* amorphous-phase InGaZnO4, Ga atom (bonded to 6 O; 2.68 Å from the defect) at interstitial H (charge +1; as a hydroxyl; nearest metals Zn at 2.2 Å, In at 2.6 Å, Ga at 2.7 Å, In at 2.8 Å and Ga at 2.9 Å): LAK on r2SCAN geometries (remark: such values missed their lab check; a learned potential made the glass) quadrupole coupling C_Q of ⁷¹Ga 18.5 MHz